RPBE + transition-state theory with r2SCAN vibrations run on single Lu adatom on the Lu-terminated (100) surface of C15-Al₂Lu, bulk-truncated surface, most stable termination (remark: the same calculation in r2SCAN missed its lab check on pure metals' adatoms; its lowest form is Lu on Al's site plus Al adatom; this ideal face wouldn't be stable in equilibrium) finished: log₁₀ D for surface migration of the defect along the slower of two orthogonal directions at 300 °C (D in cm²/s) = -12.8, log10 of the smaller surface mass-transport diffusivity δD (cm³/s) of two orthogonal in-plane directions, at 100 °C for a crystal of stoichiometric composition = -31.9, log10 of the smaller surface mass-transport diffusivity δD (cm³/s) of two orthogonal in-plane directions, at 300 °C for a crystal of stoichiometric composition = -24.2, log10 of the smaller surface mass-transport diffusivity δD (cm³/s) of two orthogonal in-plane directions, at 400 °C for a crystal of stoichiometric composition = -22.1